DFT results

hydroxylated (0001) surface of α-Al2O3 with a bridging OH density of 15.3 nm⁻², surface O atom (bonded to 2 Al, and to Al of the adsorbate; level with the adsorbate-free surface's top heavy atom; one of 3 alike) beside the adsorbed product of the step O-H* + (O)2AlEt* → (O)3Al* + C2H6 (earlier: AlEt3 monomer binds at O-H and loses Et as C2H6, then the grafted group loses Et as C2H6 to another O-H), coverage 0.73 per nm²
functional: PBEsol ΔSCF on r²SCAN+rVV10 geometries
remark: its lab check passed, but had no case like this; the product may have lower forms
O 1s core ionization energy (relative to the vacuum level of the surface with no adsorbate, calibrated using one experimental peak): 534.10 eV
O 1s core-level shift with respect to the substrate line: -0.24 eV

amorphous 2:1:1 indium-gallium-zinc oxide, Ga atom (with a share of the trapped electrons; neighbours O at 1.85, 1.90 and 1.90 Å; nearest metal Ga at 2.43 Å; 1.11 Å from the defect) at an O vacancy (charge 0; the missing O was bonded to 1 In and 2 Ga; nearest metals Ga at 1.1 Å, Ga at 1.7 Å, In at 2.6 Å, In at 3.0 Å and Zn at 3.3 Å)
functional: HSE06 on r²SCAN geometries
remark: such values missed their lab check; a learned potential made the glass
⁷¹Ga quadrupole coupling C_Q (eQV_zz/h): 27.8 MHz
asymmetry parameter of the nuclear quadrupole interaction: 0.64

amorphous In-Zn-O with In:Zn = 1:1, O atom (neighbours Zn at 2.03 Å (which has 4 O), Zn at 2.03 Å (4 O), In at 2.12 Å (5 O), In at 2.21 Å (5 O)), defect-free, quenched sample 7, 1 eV broadening, energy scale calibrated to ZnO's measured peak
functional: r²SCAN with a full core hole
remark: such values missed their lab check; a learned potential made the glass
O K-edge onset energy (σ = 0.25 Mb): 531.37 eV
centroid energy of the O K-edge absorption spectrum between 528 and 548 eV: 538.34 eV
O K-edge NEXAFS peak position (1st of 4): 532.4 eV
position of the 2nd of 4 oxygen K-edge absorption peaks: 534.8 eV
oxygen K-edge NEXAFS peak position (3rd peak out of 4): 538.1 eV
energy of the 4th of 4 peaks in the oxygen K-edge X-ray absorption spectrum: 543.3 eV

silicon carbide (SiC) (P63mc, #186), O_Si at the (4,4) quadruple Shockley stacking fault (4SSF) on (0001), 4H polytype, Zhdanov numbers counted towards the Si face, charge 0
functional: r²SCAN (VASP)
remark: not checked against measurements
segregation energy at the site closest to the fault plane (relative to the bulk hexagonal site, negative if bound): -0.009 eV

the reaction CH2CHCCCHCHC* → CHCHCCCHCHC* + H* on Ir(100)
functional: optB88-vdW//rev-vdW-DF2
remark: not checked against measurements
energy of reaction with all species adsorbed separately: -0.22 eV

MoOCl4 adsorbed on the Si-terminated Mo3Si(110) surface precovered with 8.9 Si atoms/nm², 1.35 nm² cell
functional: RPBE//rev-vdW-DF2
remark: the same calculation in rev-vdW-DF2 missed its lab check on clean surfaces; an adsorbed state may be short-lived; it may split as it lands
adsorption energy (negative values indicate binding): -0.73 eV

amorphous Ga-Zn-O with Ga:Zn = 5:1, O atom (bonded to 2 Ga and 1 Zn; 3.70 Å from the defect) at interstitial H (charge +1; as a hydroxyl; nearest metals Ga at 2.4 Å, Ga at 2.5 Å, Ga at 2.9 Å, Ga at 3.1 Å and Zn at 3.3 Å)
functional: HSE06 on r²SCAN geometries
remark: such values missed their lab check; a learned potential made the glass
¹⁷O quadrupole coupling C_Q (eQV_zz/h): 4.98 MHz

diamond (carbon), H–Al defect pair (H_i–Al_C), net spin 0 μB at charge 0 and 1 μB at charge -1
functional: HISS
remark: the pair isn't bound at some charges; such values missed their lab check
relaxation energy in charge state 0, from the equilibrium geometry of charge state -1: 1.92 eV

wurtzite zinc oxide, S on the O site (S_O), in its lowest form at each charge
functional: HSE
remark: not checked against measurements
P_min (q = 0), lowest principal value of the elastic dipole tensor Pij (P > 0 for expansion): 11.0 eV
intermediate eigenvalue of the elastic dipole tensor in charge state 0 (positive for lattice expansion): 11.0 eV
P1 in the 0 charge state (elastic dipole principal values ordered P1 ≥ P2 ≥ P3, positive for dilatation of the crystal): 11.4 eV

pristine (110) facet of rutile-phase SnO2, etch step F2(g) → F (on 1 O) + F (on 1 Sn) (F2 breaking its F-F bond), 1.29 nm² cell
functional: r²SCAN+rVV10
remark: sensitive to the slab's thickness
calculated band gap of the thin slab before the reaction step, including surface states: 1.41 eV
calculated thin-slab band gap including surface states with the products adsorbed: 1.39 eV

hydrogen in-diffusion at Ru(0001), the most weakly bound atom of an adsorbed layer of 10.5 H atoms/nm² (6 per cell), with the others left on the surface, from its most stable site up to 2.15 Å deep to that 2.15 to 4.3 Å deep
functional: RPBE on rescaled rev-vdW-DF2 geometries
remark: not checked against measurements; not the effective barrier, as the route passes a lower minimum that would trap the atom
ETS − EIS without zero-point energy: 0.67 eV

gas-phase addition pathway from RuOF4 + HBr to Ru(OH)BrF4
functional: transition-state theory with Eckart tunneling on ωB97M-V//ωB97X-D3(BJ)
remark: not checked against measurements; spin-contaminated; part of the path wasn't followed, so the barrier may be higher; needs a change of spin, so may be far slower; another path, which needs no crossing of spins, may set the rate; a far lower saddle may exist; may be far slower at low pressure
log_10 P_rxn per collision (triplet PES, T = 100 °C, high-pressure limit): -19.9
log_10 P_rxn per collision (triplet PES, T = 200 °C, high-pressure limit): -16.3
log_10 P_rxn per collision (triplet PES, T = 300 °C, high-pressure limit): -13.9
log_10 P_rxn per collision (triplet PES, T = 400 °C, high-pressure limit): -12.2